DFT results

[r2SCAN + Landauer transport] O at the asymmetric 35.4° grain boundary (1 -4 1)/(-11 -4 5) (Σ27) in fcc Cu, lowest arrangement found, 9.83 solute atoms per nm² (remark: this method missed its lab check on pure metals' clean boundaries; the solute changed the boundary's structure; a lower structure may exist): ΔRA relative to the clean boundary = 1.85 fΩ m², specific resistance (resistance × area) = 2.02 fΩ m², average electron reflection coefficient = 69.6 %, area-normalized Landauer conductance = 0.3442 ×10¹⁵ S/m²
[LAK + Landauer transport] Σ3 (112) symmetric tilt grain boundary about the [1-10] axis in CsCl-type RuAl, with Ti substituting for Ru, areal solute density 4.59 atoms/nm² (remark: the same calculation in r2SCAN missed its lab check on pure metals' clean boundaries; the solute changed the boundary's structure; may not be converged): ΔRA relative to the clean boundary = 1.04 fΩ m², specific resistance (resistance × area) = 1.74 fΩ m², average electron reflection coefficient = 70.3 %, area-normalized Landauer conductance = 0.4049 ×10¹⁵ S/m²
[r2SCAN + Landauer transport] P substituting for Si at the Σ11 (113)[1-10] symmetric tilt grain boundary in fluorite CoSi2, 1.07 solute atoms per nm² (remark: this method missed its lab check on pure metals' clean boundaries; may not be converged): ΔRA relative to the clean boundary = 0.15 fΩ m², specific resistance (resistance × area) = 2.14 fΩ m², average electron reflection coefficient = 63.1 %, area-normalized Landauer conductance = 0.2954 ×10¹⁵ S/m²
[PBEsol + Landauer transport] Co substituting for Cu at the (112)[1-10] symmetric tilt grain boundary in θ-CuAl2, areal solute density 1.21 atoms/nm² (remark: the same calculation in r2SCAN missed its lab check on pure metals' clean boundaries; may include another fault beside the boundary; a lower structure may exist; may not be converged): ΔRA relative to the clean boundary = 0.061 fΩ m², specific resistance (resistance × area) = 0.577 fΩ m², average electron reflection coefficient = 37.2 %, area-normalized Landauer conductance = 0.6450 ×10¹⁵ S/m²
[r2SCAN + Landauer transport] N at the Σ = 9 (221)[1-10] symmetric tilt grain boundary in fcc Ir, interstitial solute, N/A = 2.25 nm⁻² (remark: this method missed its lab check on pure metals' clean boundaries; may not be converged): ΔRA relative to the clean boundary = 0.050 fΩ m², specific resistance (resistance × area) = 0.684 fΩ m², average electron reflection coefficient = 57.3 %, area-normalized Landauer conductance = 0.8378 ×10¹⁵ S/m²
[r2SCAN + Landauer transport] interstitial O at the asymmetric 52.2° grain boundary (3 -4 0)/(2 -11 10) (Σ75) in bcc W, site ranked 38 of 117 from the most stable by a learned potential, 0.66 solute atoms per nm² (remark: this method missed its lab check on pure metals' clean boundaries): ΔRA relative to the clean boundary = 0.080 fΩ m², specific resistance (resistance × area) = 1.70 fΩ m², average probability that an electron coming from the (3 -4 0) grain is reflected = 57.9 %, average probability that an electron coming from the (2 -11 10) grain is reflected = 58.3 %, area-normalized Landauer conductance = 0.3416 ×10¹⁵ S/m²
[PBEsol + Landauer transport] H solute at the bcc Mo Σ3 (110) twist boundary, interstitial solute, N/A = 2.37 nm⁻² (remark: the same calculation in r2SCAN missed its lab check on pure metals' clean boundaries; may not be converged): ΔRA relative to the clean boundary = 0.031 fΩ m², specific resistance (resistance × area) = 0.772 fΩ m², average electron reflection coefficient = 48.0 %, area-normalized Landauer conductance = 0.6223 ×10¹⁵ S/m²
[LAK + Landauer transport] interstitial H at the (113) twin boundary of C54-TiSi2, 2.79 solute atoms per nm², axes named a < b < c (remark: the same calculation in r2SCAN missed its lab check on pure metals' clean boundaries; may not be converged): ΔRA relative to the clean boundary = 0.21 fΩ m², specific resistance (resistance × area) = 1.87 fΩ m², average electron reflection coefficient = 53.0 %, area-normalized Landauer conductance = 0.2837 ×10¹⁵ S/m²